With r²SCAN, we obtain for a Zn atom (bonded to 4 O; 3.01 Å from the defect) at interstitial H (charge -1; as a hydroxyl; nearest metals Zn at 2.4 Å, Zn at 2.4 Å, Zn at 2.6 Å, Zn at 2.8 Å and In at 2.9 Å) in amorphous In-Zn oxide (In:Zn = 1:5) (remark: such values missed their lab check; a learned potential made the glass; it may ionize in a larger cell; metals trap two of the electrons, and in HSE06 such forms are almost never as stable as charge +1) a QCC C_Q for Zn-67 of -22.1 MHz and an EFG asymmetry parameter η of 0.88.
Calculations on a Zn atom (bonded to 4 O; 3.18 Å from the defect) at interstitial H (charge +1; as a hydroxyl; nearest metals Zn at 2.4 Å, Zn at 2.5 Å, In at 2.7 Å, In at 2.7 Å and Zn at 3.0 Å) in amorphous In-Zn oxide (In:Zn = 1:2) with r²SCAN (remark: such values missed their lab check; a learned potential made the glass) yield a QCC C_Q for Zn-67 of -22.6 MHz and an EFG asymmetry parameter η of 0.70.